Calculated properties

| Formula | Symmetry | System | Functional | Remark | Result |
|---|---|---|---|---|---|
| In2Ga4BP7 | Cm | Pb(In) (site 2 of 2), 1 out of 4 | WC | - | calculated widest DOS gap near the Fermi level EF 0.429 eV; calculated energy gap between occupied and unoccupied states 0.000 eV |
| TiCoSi | P-62m | In substituting for Ti, 1 in 9 | DFT-HSE06 | doubtful: the average over energy may be far from the value at the Fermi level itself, and can even change the other way | mean density of states in a window of roughly ±0.4 eV centred on EF 0.349 states/eV per atom |
| CaIn2Ir4Sn4 | - | (001) film, with a thickness of about 14 Å, orientation given in the ordered crystal's own axes | DFT-r2SCAN | - | mean density of states in a window of roughly ±0.2 eV centred on EF 0.426 states/eV per atom |
| Zr2IrP(001) surface | P21/m | 21.2 Å thick film | DFT-r2SCAN | - | average nearest-neighbor distance 2.590 Å; z_max − z_min of the slab's atomic positions 19.91 Å; minimum atomic pair distance r_min 2.480 Å |
| CaSc2In9 | P4/mmm | neutral In vacancy (site 2 of 4), 24-atom cell, from the pure elements | DFT-PBEsol | doubtful | formation enthalpy 1.0 eV |
| β-silver gallium oxide(100) surface | - | 8.2 Å thick film | DFT-r2SCAN | - | surface formation energy 1.0 J/m² |
| Sr2MnO3Cl | P4/nmm | (100) surface, 9.6 Å film | DFT (LDA) | - | workfunction 3.3 eV |
| YAgCu(110) surface | I4mm | 12.5 Å thick film | DFT-HSE06 | - | calculated band gap Eg 0.0 eV |
| Mg2La | P63/mmc | Pb(Mg) (site 1 of 2), 1 out of 24 | r²SCAN-L | doubtful: it includes the strain energy of another functional's geometry | substitution energy -0.9 eV |
| Ca3Au8Si3 | P-1 | Ag(Au) (site 4 of 4), 1 out of 16 | WC | - | mean density of states in a window of roughly ±0.4 eV centred on EF 0.358 states/eV per atom |
| VIr2Al8 | Immm | - | DFT-PBEsol | without LO-TO splitting | highest optical phonon frequency at Γ 394 1/cm |
| SrCuAs | P-6m2 | - | DFT (LDA) | - | mean density of states in a window of roughly ±0.2 eV centred on EF 0.239 states/eV per atom; Fermi velocity averaged over the Fermi surface 3.445 10⁵ m/s |
| Ag2SbF8(100) surface | C2/m | 10.0 Å thick film | DFT-PBEsol | - | surface formation energy 0.1 J/m² |
| TiMoAuAl | Pmmm | Hf(Ti), 1 out of 8 | DFT-HSE06 | - | mean density of states in a window of roughly ±0.4 eV centred on EF 0.433 states/eV per atom |
| MoPt5 | - | (010) film, around 12 angstroms thick, outermost platinum swapped out for iridium | v2-sregTM | - | mean density of states in a window of roughly ±0.2 eV centred on EF 1.041 states/eV per atom |
| Zr6VGa2 | P-62m | - | MACE-MPA-0 (machine-learned potential) | - | bulk modulus K 90 GPa |